Compound  Space group  System  Theory  Remark  Defect formation energy [eV]
trigonal Cd5ZnSe5Te  #143  neutral vacancy on the cadmium sublattice (site 1 of 3), 36-atom cell, μ_i = μ_i(pure element)  MACE-MPA-0+D3(BJ) (machine-learned potential)  -  1.70
Hf3Zr4N7  C2/m  neutral C interstitial, 42-atom cell, from the pure elements  r2SCAN meta-GGA  -  3.88
cubic NbRh7  #225  neutral vacancy on the niobium sublattice, 32-atom cell, Nb-rich growth conditions  DFT (PBEsol)  -  3.01
tetragonal Mg5Sc3  #139  neutral vacancy on the magnesium sublattice (next to 8 Mg), 32-atom cell, Mg-rich growth conditions  r2SCAN meta-GGA  -  1.58
hexagonal Mo2CSi  #187  neutral hydrogen interstitial, 36-atom cell, μ_i = μ_i(pure element)  r2SCAN meta-GGA  -  0.26
monoclinic Nb6Mo5Al  #12  neutral vacancy on the niobium sublattice (next to 1 Al, 7 Mo and 6 Nb), 24-atom cell, μ_i = μ_i(pure element)  PET-MAD-S 1.6 (machine-learned potential)  -  4.37
MgIn5Se8  I-4m2  neutral C interstitial, 28-atom cell, from the pure elements  HSE06 hybrid DFT  doubtful: it includes the strain energy of another functional's geometry  3.87
Al4PAs2Sb  Amm2  neutral Al-on-As antisite, 32-atom cell, from the pure elements  DFT (PBEsol)  -  2.90
orthorhombic Sc2HfS4  #65  neutral vacancy on the scandium sublattice, 28-atom cell, μ_i = μ_i(pure element)  HSE06 hybrid DFT  doubtful: it includes the strain energy of another functional's geometry  1.97
tetragonal ordered Hf0.5Ti0.5NiCuGa  #115  neutral gallium antisite on the titanium site, 32-atom cell, μ_i = μ_i(pure element)  DFT (PBEsol)  -  1.40
trigonal YSc4AlN6  #156  neutral vacancy on the yttrium sublattice, 48-atom cell, μ_i = μ_i(pure element)  OFR2  doubtful: it includes the strain energy of another functional's geometry  8.11
cubic MgYNi4  #216  neutral nickel antisite on the yttrium site, 24-atom cell, μ_i = μ_i(pure element)  DFT (PBEsol)  -  2.62